Computed values

Compound, Symmetry, System, Method, Remark, Result, experiment
monoclinic ordered GeS0.5Te0.5, Cm, "In(Ge) center (site 4 of 4), 1 in 16", RPBE, doubtful: it includes the strain energy of another functional's geometry, substitution energy 0.0 eV, -
tetragonal LaSi2NbO8, I-4m2, -, PBE, -, volume 12 Å³ per atom, -
tetradymite-type Sb2SeTe2, R-3m, "two-dimensional crystal, 3 layers", r²SCAN+D4, -, ionization potential 4.7 eV, -
rhombohedral ordered ZnS0.8Se0.2, R3m, -, PBEsol, -, bulk modulus 75 GPa, -
orthorhombic ordered Sn0.5Si0.5O2, C2221, -, PBE+D3(BJ), doubtful: it relaxed to a cell whose proportions differ from the given one's by over 8%, hole mass (harmonic mean over directions) 4.746 m_e, -
W2Se3Te, P3m1, "Mo substituting for W (next to 6 Se), 1 in 8", HSE06@PBE, -, calculated widest gap near the Fermi level 1.284 eV; calculated gap between filled and empty levels 1.284 eV, -
rhombohedral NbTaCN, R3m, "(11-20) surface plane, 4.7 Å film", optB88-vdW, -, work function 4.5 eV, -
trigonal Y2CH2, P-3m1, -, vdW-DF-C09, -, density of states within about 0.4 eV of the Fermi level 0.180 states/eV per atom, -
tetragonal W2CaBaO8, I-4, "neutral Ca(W) center (site 2 of 2), 24-atom cell", PBEsol, -, mean outward shift of the defect site's first shell of neighbours 0.482 Å; largest shift of a host atom 1.007 Å, -
orthorhombic PdSeS, Pca21, "(1 0 0) surface plane, 11.6 Å film", WC, doubtful, density of states within about 0.2 eV of the Fermi level 0.240 states/eV per atom, -
monoclinic GaAlInSc2N5, Cm, -, PBE, -, mean electron mass 0.56 electron masses, -
trigonal AlGa2In3N6, P3m1, -, PET-OMat-S (machine-learned potential), -, shear modulus (Hill average) 74.31 GPa; Young's modulus (Hill average) 189.5 GPa; elastic constant C11 240.9 GPa; elastic constant C12 90.82 GPa; elastic constant C13 78.19 GPa; elastic constant C33 290.7 GPa, -
trigonal Hf2SSe2Te, P3m1, -, PBE+D3(BJ), -, energy of formation -1.3 eV per atom, -
trigonal ordered CdSe0.5Te0.5, P3m1, "(11-20) surface plane, 4.4 Å film", PBEsol, -, surface energy 0.2 J/m², -
beta-SiC, -, "Sb(C) center, 1 in 27", r2SCAN, -, calculated widest gap near the Fermi level 0.866 eV; calculated gap between filled and empty levels 0.000 eV, "undoped SiC (3C, F-43m): band gap = 2.2 eV (bulk)"
trigonal Al3NiCo2, P-3m1, -, PBE, -, density of states within about 0.4 eV of the Fermi level 0.510 states/eV per atom; spin polarisation near the Fermi level 8.64 %; largest spin moment on one atom 0.542 μB, -
monoclinic Al3Ga2P2As3, Cm, -, PET-OMat-S (machine-learned potential), -, volume 22 Å³ per atom, -
tetragonal NbVO4, P-421m, "(1 0 0) surface plane, 7.0 Å film", PBEsol, -, density of states within about 0.2 eV of the Fermi level 0.494 states/eV per atom; spin polarisation near the Fermi level 87.86 %; largest spin moment on one atom 0.999 μB, -
orthorhombic Ta2O5, Cmmm, "P(O) center (site 1 of 3), 1 in 20", PBEsol, -, substitution energy 7.3 eV, -
monoclinic ordered Cd0.25Mg0.75O, Cm, "(0 1 0) surface plane, 8.4 Å film", MACE-MPA-0+D3(BJ) (machine-learned potential), -, surface energy 1.4 J/m², -
Cd2HfSiO6, Cm, -, PBE, doubtful: the cell and its end members may not have kept one structure, energy of mixing from CdHfO3 and CdSiO3 in the Cm structure 47.85 meV/atom, -
Heusler Co2MnSi, Fm-3m, "(1 1 0) surface plane, 5.8 Å film", PBE, -, work function 4.7 eV, -
MoNbSe4, -, two-dimensional crystal, r2SCAN, -, work function 5.7 eV, -
zinc-blende InSb, F-43m, "(110) surface, 11.4 Å film", r2SCAN, -, electron affinity 3.9 eV, "electron affinity = 4.59 eV (single crystal, (110) face, photoelectric threshold minus gap)"